Zr6N7Br in P1, pair in the close arrangement / r2SCAN meta-GGA (remark: doubtful: the cells may differ in a second way, such as a distortion that only some of them made, so their differences needn't come from the stated change) / interaction energy of the pair (negative for attraction) -7.848 eV
W4Ir4MnCo7 in Cm, far configuration / HSE06 hybrid DFT (remark: doubtful: it includes the strain energy of another functional's geometry) / interaction energy of the pair (negative for attraction) 0.022 eV
Fe4RuSi7 in Amm2, far configuration / PET-OMat-S (machine-learned potential) / interaction energy of the pair (negative for attraction) 0.246 eV
Hf6Zn5CoN2 in Ima2, middle dopant pair / DFT (PBEsol) / interaction energy of the pair (negative for attraction) -0.130 eV
LiPb5Cd2Te8 in P1, pair in the close arrangement / DFT-LDA (remark: doubtful: it includes the strain energy of another functional's geometry) / interaction energy of the pair (negative for attraction) 0.155 eV
Pd7WAl16 in P4/mmm, far configuration / EAM (force field) / interaction energy of the pair (negative for attraction) -0.227 eV
Cu4Zn2Sn2TeS5Se2 in P1, far configuration / r2SCAN meta-GGA / interaction energy of the pair (negative for attraction) -0.124 eV
Mg4FePt5Pd4 in C2/m, close pair / EAM (force field) (remark: doubtful: it relaxed to a cell whose proportions differ from the given one's by over 8%) / interaction energy of the pair (negative for attraction) 0.068 eV
Mo10B5C in Cmme, middle dopant pair / PET-OMat-S (machine-learned potential) (remark: doubtful: the cell, or its vacuum, may be too small for this result) / interaction energy of the pair (negative for attraction) 0.112 eV
InSn5Ge6Si4 in P1, pair in the close arrangement / SOGGA (remark: doubtful: it includes the strain energy of another functional's geometry) / interaction energy of the pair (negative for attraction) 0.165 eV
PdPt11Te6 in P1, pair in the close arrangement / r2SCAN meta-GGA (remark: doubtful: the cells may differ in a second way, such as a distortion that only some of them made, so their differences needn't come from the stated change) / interaction energy of the pair (negative for attraction) 0.200 eV
In2Al9GeAs2Sb10 in P3m1, middle dopant pair / MACE-MPA-0 (machine-learned potential) (remark: doubtful: the cell, or its vacuum, may be too small for this result) / interaction energy of the pair (negative for attraction) 0.036 eV
ScAg5O9 in P1, middle dopant pair / BEEF-vdW (remark: doubtful: it includes the strain energy of another functional's geometry) / interaction energy of the pair (negative for attraction) -0.057 eV
Sr4Pt2Cu6PbAs7 in C2, pair in the close arrangement / rev-vdW-DF2 (remark: doubtful: it includes the strain energy of another functional's geometry) / interaction energy of the pair (negative for attraction) -0.134 eV
W3AgRh8 in P-1, middle dopant pair / HSE06 hybrid DFT (remark: doubtful: it includes the strain energy of another functional's geometry) / interaction energy of the pair (negative for attraction) -0.120 eV
Ta7Nb7V7C12P2 in P1, middle dopant pair / SG4 (remark: doubtful: it includes the strain energy of another functional's geometry) / interaction energy of the pair (negative for attraction) 0.002 eV
Ga8BiSe7 in P-3m1, middle pair / r2SCAN+D3(BJ) (remark: doubtful: the cell, or its vacuum, may be too small for this result) / interaction energy of the pair (negative for attraction) -0.162 eV
La6Pd12PtZn4 in Amm2, middle dopant pair / PET-OMAD-S (machine-learned potential) / interaction energy of the pair (negative for attraction) 0.448 eV
Cd5InHg2Zn4S12 in Cm, pair in the close arrangement / vdW-DF-cx (remark: doubtful: it includes the strain energy of another functional's geometry) / interaction energy of the pair (negative for attraction) 0.090 eV
Sc7TaPt2Pd4Zn2 in R3m, far pair / PET-MAD-S 1.6 (machine-learned potential) (remark: doubtful: the cells may differ in a second way, such as a distortion that only some of them made, so their differences needn't come from the stated change) / interaction energy of the pair (negative for attraction) -0.027 eV
Cs4Tl2Rh2BrCl11 in Pm, close pair / r2SCAN meta-GGA / interaction energy of the pair (negative for attraction) -0.006 eV
Nb12Al13Co in P1, middle dopant pair / DFT (PBEsol) (remark: doubtful) / interaction energy of the pair (negative for attraction) 0.207 eV
Ba3Mn3Zn3Se8S in Cm, far configuration / r2SCAN+rVV10 (remark: not the ground state; doubtful: it includes the strain energy of another functional's geometry) / interaction energy of the pair (negative for attraction) -0.133 eV
Zr3PTe14 in P1, close pair / DFT-LDA (remark: doubtful: it includes the strain energy of another functional's geometry) / interaction energy of the pair (negative for attraction) -0.362 eV
Ta16Ru2C9 in C2/m, middle dopant pair / r2SCAN+SOC (remark: doubtful: it includes the strain energy of another functional's geometry) / interaction energy of the pair (negative for attraction) -0.244 eV
Sr3V2AsO7 in Cm, close pair / HSE06 hybrid DFT (remark: doubtful: it includes the strain energy of another functional's geometry) / interaction energy of the pair (negative for attraction) -2.912 eV
Ta5CdSe12 in P31m, far configuration / HSE06+D3(BJ) (remark: doubtful: it includes the strain energy of another functional's geometry) / interaction energy of the pair (negative for attraction) 0.019 eV
Pb6Sn2Se2AsTe5 in Cm, far configuration / TM (remark: doubtful: it includes the strain energy of another functional's geometry) / interaction energy of the pair (negative for attraction) -0.213 eV
In6Se7S in C2/m, pair in the close arrangement / BEEF-vdW (remark: doubtful: it includes the strain energy of another functional's geometry) / interaction energy of the pair (negative for attraction) -0.019 eV
Sr4CaB3PN5 in Pm, middle pair / BEEF-vdW (remark: doubtful: it includes the strain energy of another functional's geometry) / interaction energy of the pair (negative for attraction) -1.133 eV
AuSi7C8 in Cm, pair in the close arrangement / N12 / interaction energy of the pair (negative for attraction) -1.434 eV
Ir7SbSi10 in Cm, pair in the close arrangement / HSE06 hybrid DFT (remark: doubtful: it includes the strain energy of another functional's geometry) / interaction energy of the pair (negative for attraction) -0.665 eV